Crystal & System & Functional & Remark & E_max of the proposed path vs. gas-phase reactant [eV] \\
\hline
O3* → O2* + O* step on an Ir(111) slab with 2.5 Me-amd per nm² already adsorbed & 1.61 nm² cell, Me-amd: N,N'-dimethylacetamidinate & rev-vdW-DF2 & this method missed its lab check on clean surfaces' barriers; no saddle was found on the path & -3.09 \\
reaction Al(CH3CH(CH2)CH3)2(EtCp)* → Al(CH3CH(CH2)CH3)(EtCp)* + CH3CH(CH2)CH3* on Al-terminated NiAl(100) & - & optB88-vdW//rev-vdW-DF2 & the same calculation in rev-vdW-DF2 missed its lab check; no saddle was found on the path & -3.02 \\
Al(CH3)2Cl* dissociation to Al(CH3)Cl* + CH3* on Co-precovered CoAl(110) (Al/Co termination, 17.6 Co adatoms nm⁻²) & 0.91 nm² surface supercell & r²SCAN+rVV10//rev-vdW-DF2 & the same calculation in rev-vdW-DF2 missed its lab check on clean surfaces' barriers; the energy of spin polarization is rev-vdW-DF2's; no saddle, as the path falls straight to the products; the slab's lower magnetic state isn't used; a reactant or product has no intact minimum; further bonds break past the saddle & -2.61 \\
surface reaction I2_ads → 2 I_ads at the Al/Rh-terminated (110) surface of RhAl & - & optB88-vdW//rev-vdW-DF2 & the same calculation in rev-vdW-DF2 missed its lab check; no saddle, as the path falls straight to the products; a reactant or product has no intact minimum & -1.55 \\
the reaction Al(CH3)2(Cp)* → Al(CH3)(Cp)* + CH3* on Al/Ru-terminated RuAl(110) & - & r²SCAN+rVV10//rev-vdW-DF2 & the same calculation in rev-vdW-DF2 missed its lab check; no saddle was found on the path; the slab's lower magnetic state isn't used & -3.34 \\
reaction TiCpCl3* → Ti(cyclo[CCHCHCHCH])Cl3* + H* on Si-terminated C54-TiSi2(111) precovered with 8.8 Si per nm² & 1.36 nm² surface supercell & RPBE//rev-vdW-DF2 & the barrier may be far too high, as the top wasn't joined to the reactant; no saddle, as the path falls straight to the products & 1.70 \\
surface reaction MoO2Cl2(a) → MoO2Cl(a) + Cl(a) on the Si termination of Mo3Si(110) in the presence of 8.9 preadsorbed Si atoms per nm² & 1.35 nm² surface supercell & optB88-vdW//rev-vdW-DF2 & the same calculation in rev-vdW-DF2 missed its lab check on clean surfaces' barriers; no saddle, as the path falls straight to the products & -2.45 \\
reaction AlH3(N(CH3)3)* → AlH3* + N(CH3)3* on Al-terminated Al3Ti(110) precovered with 3.6 N(CH3)2 per nm² & 1.4 nm² surface supercell & optB88-vdW//rev-vdW-DF2 & the same calculation in rev-vdW-DF2 missed its lab check on clean surfaces' barriers; getting through the layer probably has a higher barrier; no saddle, as the path falls straight to the products & -0.66 \\
the reaction Al(CH3)2Cl* → Al(CH3)2* + Cl* on Al-terminated γ-TiAl(110) precovered with 3.7 CH3CH(CH3)O per nm² & 1.37 nm² cell & RPBE//rev-vdW-DF2 & the layer rearranges into a higher form than its reference, and a lower one may exist; the search may have missed a lower arrangement of the layer; any barrier to entering the layer is left out; no saddle, as the path falls straight to the products & 1.53 \\
the reaction NbBr5* → NbBr4* + Br* on Si-terminated NbSi2(10-12) precovered with 6.5 Br per nm² & 1.53 nm² cell & rev-vdW-DF2 & this method missed its lab check on clean surfaces' barriers; the surface itself rearranges; the barrier may be far too high, as the top wasn't joined to the reactant; any barrier to entering the layer is left out; no saddle, as the path falls straight to the products & -0.06 \\
reaction AlH3(N(CH3)3)* → AlH3* + N(CH3)3* on Al/Ir-terminated IrAl(110) precovered with 9.8 F per nm² & 1.02 nm² surface supercell & RPBE//rev-vdW-DF2 & the layer has a lower arrangement that the search missed; the surface itself rearranges; counts from the reactant's rearranged layer; the search may have missed a lower arrangement of the layer; may include a further rebuilding of the surface; no saddle was found on the path & -3.33 \\
SiH2Cl2* → SiHCl2* + H* over RuSi(110) in the CsCl structure type, Ru/Si-terminated, carrying 16.5 Ru/nm² & 0.97 nm² surface supercell & optB88-vdW//rev-vdW-DF2 & the same calculation in rev-vdW-DF2 missed its lab check on clean surfaces' barriers; the surface itself rearranges; the program warned about an electronic state; no saddle was found on the path; further bonds break past the saddle & -0.69 \\
the reaction Si2H6* → SiH3SiH2* + H* on Si-terminated TiSi(210) (axes b < c < a) & - & rev-vdW-DF2 & this method missed its lab check; the barrier may be far too high, as the path may not begin at the reactant's lowest pose; no saddle, as the path falls straight to the products & -1.61 \\
the reaction Ni(acac)2* → Ni(acac)* + acac* on Ni/Si-terminated NiSi(111) precovered with 3.9 I per nm² & 1.54 nm² cell, acac: acetylacetonate & RPBE//rev-vdW-DF2 & no saddle, and the path may rise further; DFT didn't follow the whole path & 1.82 \\
RhH(CO)4(ads) → RhH(CO)3(ads) + CO(ads) on O-covered Rh(111), initial O coverage 7.9 atoms nm⁻² & 1.01 nm² surface supercell & RPBE//rev-vdW-DF2 & the layer rearranges into a higher form than its reference, and a lower one may exist; the search may have missed a lower arrangement of the layer; no saddle, and the path may rise further & 0.52 \\
Ru(dmbd)(CO)3* → Ru(CO)3* + dmbd* on Ru(10-15) at 5.9 CO per nm² precoverage & 1.69 nm² cell, dmbd: 2,3-dimethylbutadiene & rev-vdW-DF2 & this method missed its lab check on clean surfaces' barriers; any barrier to entering the layer is left out; no saddle was found on the path & -3.25 \\